First-principles data

Crystal  Space group  Functional  Computed widest gap near the Fermi level [eV]  Computed gap between filled and empty levels [eV]
HgZnSe2  P3m1  HSE06 hybrid DFT  0.624  0.624